Compound; Space group; Case; Method; Remark; Density of states within about 0.2 eV of the Fermi level [states/eV per atom]
orthorhombic Cu-Ni-Sn compound Cu2NiSn(001) surface; Cmcm; 6.5 Å film; BLYP; doubtful; 0.593